First-principles data

Zr₂CN in R3̄m by PBE => density of states within about 0.4 eV of the Fermi level 0.247 states/eV per atom